Simulation summary

Formula, Space group, Method, Result
Cs3GdI2Cl4, C2/c, DFT-PBE, calculated density 3.19 g/cm³; decomposition energy ΔEd (compound minus competing phases) 17 meV atom⁻¹; cohesive energy of the solid 3.40 eV per atom
CsCo2F7, P4/mmm, r2SCAN+U, calculated density 4.17 g/cm³; decomposition energy ΔEd (compound minus competing phases) 14 meV atom⁻¹
V2FeB6, R-3m, DFT (r2SCAN), calculated density 5.29 g/cm³; decomposition energy ΔEd (compound minus competing phases) 29 meV atom⁻¹; cohesive energy of the solid 6.23 eV per atom; DOS(EF) 0.33 per eV per atom
ScTiO3, R3c, DFT (r2SCAN), calculated density 4.24 g/cm³; decomposition energy ΔEd (compound minus competing phases) 52 meV atom⁻¹; cohesive energy of the solid 6.91 eV per atom; DOS(EF) 0.16 per eV per atom